compound & symmetry & case & functional & result \\
\hline
ZrNbMoMn$_3$ & P6$_3$mc & double counting: fixed, bands: r2scan, kelvin: 600 & r2SCAN+DMFT at 600 K with a fixed double counting & magnetic ions' share of the states at the poorer edge of the gap by DMFT, taken as 0 if there is no gap or a wide band sets it 0.00 % \\
CaHfO & P3m1 & spin-unpolarized & r2SCAN meta-GGA & density 7.72 g/cm³; cohesive energy 5.87 eV/atom; states at Fermi level 0.226 per eV per atom \\
ZnInAlAs$_2$Te & Cm & - & r2SCAN+rVV10 & volume 26.2 Å³ per atom \\
Mg$_3$Nb$_{15}$Sn$_2$ (102) & P$\bar{4}$m2 & - & r2SCAN meta-GGA & surface energy 1.95 J/m² \\